First-principles data

## Sc3Hf2N4 (C2/m), (001) surface, 6.7 Å film
HISS results
density of states within about 0.2 eV of the Fermi energy: 0.355 states/eV per atom

## Zr2Ti2C3(001) slab (C2/m, No. 12), 15.8-Å-thick slab
HSEsol results
density of states within about 0.2 eV of the Fermi energy: 0.462 states/eV per atom

## ordered Hf0.25Ti1.75N(010) slab (Imm2, No. 44), 10.4-Å-thick slab
DFT (PBEsol) results
density of states within about 0.2 eV of the Fermi energy: 0.773 states/eV per atom

## Ca6AgGa5(010) slab (Cmmm, No. 65), 15.3-Å-thick slab
hybrid DFT (HSE06) results
remark: doubtful: the cells may differ in a second way, such as a distortion that only some of them made, so their differences needn't come from the stated change
density of states within about 0.2 eV of the Fermi energy: 0.370 states/eV per atom